Compound & Symmetry & System & Theory & Remark & Result \\
\hline
scheelite-type barium molybdate(VI) & - & under biaxial strain of -1.5% in the (001) plane & vdW-DF3-opt1 & - & elastic strain energy 2.777 meV/atom; average in-plane normal stress (+ tensile, − compressive) -1.744 GPa \\
CaAgSb & No. 216 & - & TASK & - & average electron effective mass 0.39 m0 \\
CsKPbF$_6$ & No. 156 & under biaxial strain of -3% in the (0001) plane & GGA-PBEsol & without LO-TO splitting & highest Γ-point phonon frequency 496 cm⁻¹ \\
KGaSnS4 & I-4 & -0.75% biaxial strain in the (001) plane & GGA-PBEsol & - & wavenumber of the lowest-lying optical phonon at the Brillouin zone centre (negative if imaginary) 65.65 cm⁻¹; direction-averaged optical dielectric constant 4.906; long-wavelength index of refraction (isotropic average) 2.215; double refraction (n$_e$ − n$_o$) -0.047 \\
TaTi$_3$Mo$_4$ & No. 47 & - & HSE & - & atomic volume 15.8 A^3/atom \\
Ba$_3$NiO$_4$ & No. 167 & - & HSEsol & - & net spin moment 0.25 μB/atom \\
LuScN$_2$ & No. 160 & - & HSE & - & computed minimum direct energy gap 1.644 eV \\
Cd$_2$Zn$_3$S$_2$Se$_3$ & No. 160 & - & Stillinger-Weber (force field) & without LO-TO splitting & highest Γ-point phonon frequency 428 cm⁻¹ \\
TiWCu & No. 129 & under biaxial strain of +3.6% in the (110) plane, other dimensions fixed & r²SCAN & - & electron-phonon resistivity at 300 K 19.4 μΩ cm \\
W$_2$InGaO$_8$ & No. 44 & - & LAK & - & N(E) within ~0.4 eV of E$_F$ 0.443 states/eV per atom \\
CrZnAl$_2$ & No. 119 & - & optPBE-vdW & - & wavenumber of the lowest-lying optical phonon at the Brillouin zone centre (negative if imaginary) 171.9 cm⁻¹ \\
BePb$_3$S$_4$ & No. 12 & - & GGA-PBEsol & - & E$_{form}$ -0.51 eV/atom \\
BaPtInSn$_2$ & No. 44 & under biaxial strain of -1.6% in the (001) plane & GGA-PBEsol & - & wavenumber of the lowest-lying optical phonon at the Brillouin zone centre (negative if imaginary) 50.55 cm⁻¹ \\
AlIn$_3$NP$_3$ & No. 8 & shear strain of +3.6% between the [100] and [010] directions & GGA-PBEsol & without LO-TO splitting & highest Γ-point phonon frequency 651 cm⁻¹ \\
Ti2Au3 & P4/nmm & - & GGA-PBEsol & - & elastic modulus C$_{13}$ 132.5 GPa; elastic modulus C$_{33}$ 273.0 GPa; elastic modulus C$_{44}$ 87.47 GPa; largest single-site spin moment (m$_{max}$) 0.235 μB; Voigt-Reuss-Hill Poisson ratio ν$_{VRH}$ 0.347 \\
AgBiOSe & No. 129 & under biaxial strain of +3% in the (110) plane & HSE & - & computed minimum direct energy gap 1.103 eV; elastic strain energy 14.86 meV/atom; average in-plane normal stress (+ tensile, − compressive) 3.966 GPa \\
Ta3In & P4/mmm & - & HSE & - & N(E) within ~0.2 eV of E$_F$ 0.380 states/eV per atom; average Fermi velocity 5.474 10⁵ m/s \\
Sr$_2$Hf$_3$O$_8$ & No. 12 & - & vdW-DF-cx & doubtful: it includes the strain energy of another functional's geometry & E$_{form}$ -3.56 eV/atom \\
half-Heusler TiPtGe & - & +1% uniaxial deformation along [001] & HSE & without LO-TO splitting & highest Γ-point phonon frequency 252 cm⁻¹ \\
Sr$_4$Sb$_2$O & No. 107 & -1% uniaxial deformation along [001] & GGA-PBEsol & - & elastic strain energy 0.397 meV/atom; uniaxial stress σ (positive in tension) -0.433 GPa \\
BeCd4S2Se3 & R3m & - & PET-OMat-S (machine-learned potential) & - & wavenumber of the lowest-lying optical phonon at the Brillouin zone centre (negative if imaginary) 25.24 cm⁻¹ \\
germanium oxide & No. 33 & +0.5% uniaxial deformation along [100] & SevenNet-0 (machine-learned potential) & - & elastic strain energy 0.054 meV/atom; uniaxial stress σ (positive in tension) 0.216 GPa \\
ScTiP$_2$ & No. 166 & - & r²SCAN & - & wavenumber of the lowest-lying optical phonon at the Brillouin zone centre (negative if imaginary) 195.7 cm⁻¹ \\
YPt$_6$B$_2$ & No. 191 & - & DFT-LDA & - & N(E) within ~0.2 eV of E$_F$ 0.292 states/eV per atom \\